First-principles data

r²SCAN run on intermetallic Ti4Nb3Mo2(212) slab [P-1] finished: surface formation energy = 2.22 J/m²
r²SCAN run on rocksalt lutetium monobismuthide(100) slab [Fm-3m] finished: surface formation energy = 0.55 J/m²